Computed values

With ωB97M-V/SMD//B3LYP-D4, we obtain for the first transition state in the aqueous cleavage of the Si-O bond of Si(OH)F2-OH by HF2⁻ with NH4⁺ (3 further explicit waters, etchant at 1 mol/L, its parts already together, associative path; at this point: Si-F forms and H transfer) a bond order (Wiberg) of the Si–O linkage to the departing fragment of 0.79, an IAO partial charge of the central Si of 2.01 e, a partial charge on the leaving oxygen from intrinsic atomic orbital analysis of -0.93 e and a Si-F WBO (bond being formed) of 0.19.

Calculations on the second intermediate in the aqueous cleavage of the Si-O bond of Si(OH)3-OPO(OH)2 (a cluster model of phosphosilicate glass) by H2F3⁻ (3 further explicit waters, etchant at 1 mol/L, associative path; at this point: adduct) with ωB97M-V/SMD//B3LYP-D4 yield a bond order (Wiberg) of the Si–O linkage to the departing fragment of 0.47, an IAO partial charge of the central Si of 1.92 e, a partial charge on the leaving oxygen from intrinsic atomic orbital analysis of -0.99 e and a Wiberg bond order of the new Si–F bond of 0.50.

Calculations on the first transition state in the aqueous cleavage of the Si-O bond of SiF3-OH by water (helped by H3PO4) (3 further explicit waters, etchant at 1 mol/L, associative path; at this point: Si-O forms) with ωB97M-V/SMD//B3LYP-D4 yield a bond order (Wiberg) of the Si–O linkage to the departing fragment of 0.78, an IAO partial charge of the central Si of 2.06 e, a partial charge on the leaving oxygen from intrinsic atomic orbital analysis of -0.90 e and a Si-O WBO (bond being formed) of 0.25.

Calculations on the first transition state in the aqueous cleavage of the Si-O bond of SiH(CH3)2-OSiH3 (a cluster model of a silylated oxide or low-k film) by water (helped by H3PO4) (3 further explicit waters, etchant at 1 mol/L, associative path; at this point: Si-O forms and 2 H transfers) with ωB97M-V/SMD//B3LYP-D4 yield a bond order (Wiberg) of the Si–O linkage to the departing fragment of 0.46, an IAO partial charge of the central Si of 1.33 e, a partial charge on the leaving oxygen from intrinsic atomic orbital analysis of -0.89 e and a Si-O WBO (bond being formed) of 0.26.

Calculations on the third intermediate in the aqueous cleavage of the Si-O bond of SiF3-OAl(OH)2(H2O) (a cluster model of a silicate of Al) by HF (3 further explicit waters, etchant at 1 mol/L, associative path; at this point: adduct) with ωB97M-V/SMD//B3LYP-D4 yield a bond order (Wiberg) of the Si–O linkage to the departing fragment of 0.48, an IAO partial charge of the central Si of 2.00 e and a partial charge on the leaving oxygen from intrinsic atomic orbital analysis of -0.85 e.

Calculations on the third transition state in the aqueous cleavage of the Si-O bond of SiF3-OZr(OH)3 (a cluster model of a silicate of Zr) by acid hydrolysis with H3O⁺ (3 further explicit waters, etchant at 1 mol/L, associative path; at this point: Si-O breaks) with ωB97M-V/SMD//B3LYP-D4 yield a bond order (Wiberg) of the Si–O linkage to the departing fragment of 0.15, an IAO partial charge of the central Si of 2.08 e and a partial charge on the leaving oxygen from intrinsic atomic orbital analysis of -0.81 e.